Calculated properties

formula  space group  case  theory  remark  result
SnZrS<sub>2</sub>Se<sub>2</sub>  #12  nanosheet, thickness 1 layer  HSE06+D3  -  average distance from each atom to its closest neighbor 2.605 Å; thickness between the outermost atoms 3.189 Å; lattice parameter a 3.714 Å; cell length b 6.558 Å
Heusler InPt<sub>2</sub>Sc(110) slab  -  slab thickness = 11.5 Å  DFT-r2SCAN  -  average distance from each atom to its closest neighbor 2.761 Å; separation of the film's two opposite outermost atomic planes 9.674 Å; minimum nearest-neighbour distance 2.673 Å
Al<sub>4</sub>Pu(100) slab  #74  slab thickness = 8.8 Å  DFT-PBEsol  not the ground state  average distance from each atom to its closest neighbor 2.760 Å; separation of the film's two opposite outermost atomic planes 6.807 Å; minimum nearest-neighbour distance 2.608 Å
Al<sub>2</sub>Ga<sub>3</sub>InN<sub>6</sub>(100) slab  #5  slab thickness = 9.6 Å  DFT-HSE06  -  average distance from each atom to its closest neighbor 1.883 Å; separation of the film's two opposite outermost atomic planes 8.290 Å; minimum nearest-neighbour distance 1.792 Å